Crystal & System & Theory & Remark & Result \\
\hline
hydroxylated monoclinic HfO$_{2}$(-111) surface (2.3 terminal OH/nm², 2.3 bridging OH/nm²) & C atom (bonded to 3 H and C; one of 3 alike) of intact adsorbed dicobalt hexacarbonyl tert-butylacetylene, coverage 0.76 per nm² & r2SCAN+rVV10 & - & d(C–H) 1.09 Å; C–C bond length 1.54 Å; height above the topmost non-hydrogen atom of the adsorbate-free surface 4.8 Å \\
α-cristobalite SiO2(101) with 4.9 single silanols per nm² & band of the umbrella of CH3 bonded to O (one mode per cell) at the reacting site after the step O-H* + SiMe3(OMe) → O-SiMe2(OMe)* + CH4, 1.6 nm² cell & GGA-PBEsol & not checked against measurements; the product may have lower forms & infrared band strength per cell for out-of-plane polarisation 0.6 km/mol \\
gaseous MoCl5(SMe) & name: pentachloro(methanethiolato)molybdenum & G0W0@ωB97X-D3(BJ)//ωB97X-D3(BJ) & not checked against measurements; spin-contaminated & ionisation energy of occupied level 13, counted from the highest, degenerate levels grouped 14.0 eV; ionisation energy of occupied level 14, counted from the highest, degenerate levels grouped 14.2 eV; ionisation energy of occupied level 15, counted from the highest, degenerate levels grouped 14.7 eV; ionisation energy of occupied level 16, counted from the highest, degenerate levels grouped 14.8 eV; ionisation energy of occupied level 17, counted from the highest, degenerate levels grouped 15.8 eV; ionisation energy of occupied level 18, counted from the highest, degenerate levels grouped 16.2 eV \\
a single Ni adatom at a B step (with a triangular microfacet) of Co(0001) & - & RPBE & the same calculation in r2SCAN+rVV10 missed its lab check on metal adatoms & adatom binding energy at the foot of the step, relative to the free atom (negative if bound) -3.872 eV \\
beta-Si$_{3}$N$_{4}$ & C$_{Si}$-Ti$_{Si}$ pair, net spin 0 μB at charge 0 and 1 μB at charge -1, in a metastable form at charge -1 & DD-r2SCAN & - & acceptor level (0/1-) above E$_{v}$ 3.92 eV; acceptor level (0/1-) below E$_{c}$ 3.03 eV \\
unfunctionalized AlN(10-10) & ordered monolayer of the alcohol C8H18O (R-OH → RO* + H*, R = octyl, H* on a surface anion), 4.32 molecules per nm², 2 per cell & optB88-vdW on rev-vdW-DF2 geometries & not checked against measurements & monolayer formation energy per molecule from the uncoated substrate and the vapor (negative values favorable) -4.08 eV \\
Co at the Σ5 CSL twist boundary on the (001) plane of fcc Ir & substituting for Ir, 1.35 solute atoms per nm² & r2SCAN + Landauer transport & this method missed its lab check on pure metals' clean boundaries; what a magnetic solute adds depends strongly on the functional; the functionals differ on the solute's moment; may not be converged & solute-induced increase in specific grain boundary resistance 0.040 fΩ m²; specific resistance 0.644 fΩ m²; mean reflection coefficient for electrons 56.6 %; Landauer G/A 0.8795 ×10¹⁵ S/m² \\
cubic GaAs & B$_{Ga}$-V$_{Ga}$ pair, charge -1, spin 1, about Cs symmetry, nucleus: Ga with 4 As at 2.44 to 2.50 Å, 4.32 Å from the atom with the most spin, mean of 2 alike & PBEsol on HSE06 geometries & the isotropic part lacks core polarization & A$_{iso}$(⁶⁹Ga) -4.19 MHz; ⁶⁹Ga anisotropic hyperfine parameter b (A∥ = a + 2b) 0.91 MHz \\